Calculated properties

We ran r2SCAN on K1 Nb1 S2 [P6₃/mmc, hexagonal] and found that its ρ_calc is 4.06 g/cc, its signed distance to the hull of all other phases (positive above) is -9 meV atom⁻¹ and its cohesive energy is 4.70 eV per atom.